DFT results

| formula | case | method | remark | log10 of the forward rate constant in s⁻¹ at 200 °C | log10 of the forward rate constant in s⁻¹ at 300 °C | log10 of the forward rate constant in s⁻¹ at 400 °C |
|---|---|---|---|---|---|---|
| bond cleavage in MoO$_{2}$Cl$_{2}$* forming MoO$_{2}$Cl* + Cl* on Si-terminated tetragonal MoSi$_{2}$(112) after preadsorption of 8.1 Cl atoms nm⁻² | surface cell area 1.24 nm² | harmonic transition-state theory on optB88-vdW//rev-vdW-DF2 | the same calculation in rev-vdW-DF2 missed its lab check on clean surfaces' barriers; the surface itself rearranges; the layer rearranges into a higher form than its reference, and a lower one may exist; it may split as it lands; the layer has a lower arrangement that the search missed; may include a further rebuilding of the surface; no saddle was found on the path; may be too fast, as any rise to the separated fragments isn't counted | 9.2 | 10.0 | 10.6 |